According to HSE, HoAlO₃ perovskite (remark: 4f levels left out) has a theoretical min. direct gap of 7.65 eV and a theoretical electronic band gap Eg with SOC included of 7.57 eV.

At the r2SCAN+rVV10 level, HgSnS₃ (P2₁/m, monoclinic) shows a ΔEf of -0.4 eV atom⁻¹.

According to r²SCAN, Zr₄GaGe₇ (Pmm2, orthorhombic) (spin-orbit: if heavy) has a r2SCAN square-wire resistivity ρ (w = 8 nm, T = 300 K, any SOC correction included) of 40.3 μΩ·cm.

According to r²SCAN, Cu₇Ag (P4/mmm, tetragonal) has a magnetization M of 0.0 μB per atom.

At the an independent-particle absorption spectrum (r2SCAN+U+rVV10) level, RbMo3Br7 (Cc) shows a maximum theoretical power conversion efficiency (PCE) of a solar absorber layer 30 nm thick of 3.7 %.

At the Boltzmann equation in r2SCAN+rVV10, with Mg's mass set to 65.4 level, MgZn₄Te₅ (P3m1, trigonal) (temperature: 300, mass of: Mg, mass: 65.4) shows a four-phonon contribution to the total scattering rate of heat-carrying phonons at 300 K with one element's mass modified (BTE, r2SCAN) of 21.8 %, a phonon mean free path at 50% cumulative lattice thermal conductivity at 300 K (BTE, r2SCAN, one element's mass changed) of 267.9 nm, an a-axis lattice thermal conductivity κ_lat at 300 K with mass substitution on one element (r2SCAN, phonon BTE) of 11.23 W/m-K, a b-direction κph at 300 K from the Peierls–Boltzmann equation at the r²SCAN level, with one element assigned a different atomic mass of 11.23 W/m-K and a phonon thermal conductivity in the c direction at 300 K from the BTE with r2SCAN force constants and one element assigned a different mass of 7.07 W/m-K.

At the r2SCAN+U level, Mg11V6O26 (P-1) shows a shear modulus of 50 GPa and an elastic modulus (E) of 127 GPa.

At the HSE level, NdPtI (P3̄m1, trigonal) (remark: 4f levels left out) shows a theoretical bandgap energy of 1.2 eV.

According to rev-vdW-DF2, ZrTeS (P3m1) has a magnetization M of 0.0 μB per atom.

At the r²SCAN level, MgZn₄Se₅ (I4̄, tetragonal) (temperature: 300, grain: 20) shows a r2SCAN Boltzmann-transport lattice thermal conductivity κl along the best-conducting direction at 300 K of 13.21 W/m-K, a κL (avg., isotopically pure, 300 K, r2SCAN-BTE) of 13.34 W/m-K, a r2SCAN BTE 4ph share of heat-carrying phonon scattering at T = 300 K of 13.0 %, a MFP below which phonons contribute 50% of κ_lat at 300 K (r²SCAN, BTE) of 213.6 nm, a lattice thermal conductivity along the a axis at 300 K from the Boltzmann transport equation with r2SCAN of 13.21 W/m-K and a b-axis lattice thermal conductivity at 300 K from the Boltzmann transport equation with r2SCAN of 13.21 W/m-K.

According to r²SCAN, ZrCuGe₂ (P4/nmm, tetragonal) has a mean atomic volume of 16 A^3/atom.

At the r²SCAN level, a (021)-oriented Ag₃Sb surface (Pmmn, orthorhombic) shows a surface energy per unit area of 0.6 J/m2.

According to r²SCAN, Sr₂BeO₃ (C2/c, monoclinic) (temperature: 300) has a r2SCAN BTE lattice thermal conductivity along c at 300 K of 3.08 W/m-K.

At the r2SCAN+rVV10 level, PrPS (Pnma, orthorhombic) shows a theoretical density of 5.05 g cm⁻³ and an energy above the convex hull of competing phases of -70 meV/atom.

At the PBEsol+U, on the structure from r2SCAN+U level, beta-FeMoO₄ shows a high-frequency dielectric constant ε∞ of 4.39.

According to DD-RSH-CAM with spin-orbit coupling, BaAg₂SnS₄ (I222, orthorhombic) has a theoretical lowest direct band-to-band transition energy minus band gap in DD-RSH-CAM of 0.64 eV.

At the strained cells' stresses (r2SCAN) level, CaGeTe₂ (R3̄m, rhombohedral) (temperature: 300, bands: hse06, carriers: electrons, doping: 19) shows a P-wave modulus (AMSET input) of 85 GPa.

At the r²SCAN level, CuCdAlTe₃ (Cm, monoclinic) shows a lattice thermal conductivity along the a axis at 300 K from the Boltzmann transport equation with r2SCAN of 4.86 W/m-K, a b-axis lattice thermal conductivity at 300 K from the Boltzmann transport equation with r2SCAN of 6.17 W/m-K, a r2SCAN BTE lattice thermal conductivity along c at 300 K of 5.00 W/m-K, a MFP below which phonons contribute 50% of κ_lat at 300 K (r²SCAN, BTE) of 126.6 nm, a κL (avg., isotopically pure, 300 K, r2SCAN-BTE) of 5.44 W/m-K and a r2SCAN BTE 4ph share of heat-carrying phonon scattering at T = 300 K of 16.5 %.

At the r²SCAN level, U₂Ni₃Si₆ (Cmmm, orthorhombic) shows a ΔEf of -0.6 eV atom⁻¹.

At the GGA-PBEsol level, HfZr3N4 (R-3m) shows a magnetization M of 0.0 μB per atom.

According to r2SCAN+rVV10, a (001)-oriented LiTiO₂ surface (I4₁/amd, tetragonal) has an E_vac − EF of 2.3 eV.

According to r²SCAN, the (001) surface of Hf2ZnC (Cmcm) has a surface energy per unit area of 1.9 J/m2.

At the r²SCAN level, Ti₂V₂C₃ (C2/m, monoclinic) shows a shear modulus of 157 GPa and an elastic modulus (E) of 378 GPa.

At the r²SCAN level, a (211)-oriented TaNi₄P₂ surface (P4₂/mnm, tetragonal) (no spin) shows an E_vac − EF of 4.7 eV.